{"compound": "monoclinic TiNb₄CN₄", "space_group": "No. 12", "system": "neutral native C interstitial, 30 atoms per supercell", "method": "SCAN", "near-Fermi-level density of states (DOS, window half-width ≈ 0.4 eV) [states/eV per atom]": 0.357}
{"compound": "hexagonal NbMoSe₄", "space_group": "No. 187", "system": "Mo-site W, 1 out of 4", "method": "r2SCAN", "near-Fermi-level density of states (DOS, window half-width ≈ 0.4 eV) [states/eV per atom]": 0.377}
{"compound": "VMn", "space_group": "Pm-3m", "system": "(110) surface, 11.9 Å film", "method": "PBE", "remark": "doubtful", "near-Fermi-level density of states (DOS, window half-width ≈ 0.2 eV) [states/eV per atom]": 0.776}
{"compound": "tetragonal ordered Ba₀.₅Sr₀.₅Si₂", "space_group": "No. 119", "system": "(100) facet, thickness t = 9.0 Å", "method": "PBE+D3(BJ)", "electron work function [eV]": 2.9}